Task: estimate the HSE result for Ba₂CuMoO₆ (I4/mmm, tetragonal).
Answer: volume 13.3 Å³/atom